Simulation summary

## Al7PtF24 in P-1
r2SCAN0 results
computed Eg: 4.30 eV

## Mo2Te3S in P6_3/mmc
HSE results
computed Eg: 1.11 eV

## ThZn2Rb2SeS4 in C2/m
HSE results
computed Eg: 2.02 eV

## GaIn5Zn6As6Te6 in Pm
G0W0 with spin-orbit coupling results
computed Eg: 1.20 eV

## Ba3SiTeSe4 in I4/mcm
r²SCAN results
computed Eg: 1.83 eV

## TaTiMgLiO6 in R3
r²SCAN results
computed Eg: 3.95 eV

## GaAg15BP15N32 in I-4
r2SCANh results
computed Eg: 2.43 eV

## Li7Ag2As3 in Cc
HSE results
computed Eg: 1.29 eV

## Zn2MgRb2Si2H10 in P-1
r2SCANh results
computed Eg: 3.06 eV

## chalcopyrite beryllium silicon nitride
r²SCAN results
computed Eg: 4.20 eV

## AlHg2KO4 in P2/c
HSE results
computed Eg: 3.50 eV

## Pb2Si23O49 in P1
HSE results
computed Eg: 5.36 eV

## Hg2AuTi in P4/nmm
r²SCAN results
computed Eg: 0.00 eV

## ZnTi2O10As2 in P2_1/c
HSE results
computed Eg: 4.93 eV

## Hg4TeSe2S in I-42m
HSE results
computed Eg: 0.00 eV

## SnScS2Br in Pnma
HSE results
computed Eg: 2.41 eV